Calculated properties

bare Co(0001) slab, S atom (bonded to H and C, and to 2 Co of the surface) of intact adsorbed PhSH, coverage 1.19 per nm²
functional: RPBE ΔSCF on r²SCAN+rVV10 geometries
remark: not checked against measurements; at best metastable, as a reacted form is lower
core-level S 2p3/2 binding-energy shift (relative to S bonded to H and C in gaseous PhSH, after adding the adsorbate-free surface's work function): -0.63 eV